DFT results

Zn₂CuCa₂P₃ (P6₃/mmc), positive charge carriers (holes) by r2SCAN+SOC (remark: The undoped crystal's own electrons and holes change the coefficient by 10 μV/K or more up to 10¹⁹ per cm³ at 600 K and up to 10¹⁹ at 900 K, and the second set's often at heavier doping and lower temperature too. Those values hang on the gap, and on giving electrons and holes the same relaxation time. r2SCAN usually makes a gap too narrow. HSE06 gives these bands a gap of 0.88 eV) → Seebeck coefficient at 600 K (doping 1e+18 per cm³) 190 μV/K, Seebeck coefficient at 600 K (doping 1e+19 per cm³) 334 μV/K, Seebeck coefficient at 600 K (doping 1e+20 per cm³) 164 μV/K
Li2TeO4 (P4122), holes by r2SCAN+SOC (remark: The holes are so heavy that they may hop rather than move in bands, which the calculation assumes) → Seebeck coefficient at 600 K (doping 1e+18 per cm³) 829 μV/K, Seebeck coefficient at 600 K (doping 1e+19 per cm³) 630 μV/K, Seebeck coefficient at 600 K (doping 1e+20 per cm³) 432 μV/K, Seebeck coefficient at 600 K (doping 1e+21 per cm³) 236 μV/K
Ga4AsP3 (P-43m), holes by HSE06+SOC → Seebeck coefficient at 600 K (doping 1e+18 per cm³) 592 μV/K, Seebeck coefficient at 600 K (doping 1e+19 per cm³) 395 μV/K, Seebeck coefficient at 600 K (doping 1e+20 per cm³) 214 μV/K, Seebeck coefficient at 600 K (doping 1e+21 per cm³) 80 μV/K
C₁₂H₆N₄O₂Zn (Pc), CB electrons by HSE06+SOC → Seebeck coefficient at 600 K (doping 1e+18 per cm³) -736 μV/K, Seebeck coefficient at 600 K (doping 1e+19 per cm³) -538 μV/K, Seebeck coefficient at 600 K (doping 1e+20 per cm³) -338 μV/K, Seebeck coefficient at 600 K (doping 1e+21 per cm³) -131 μV/K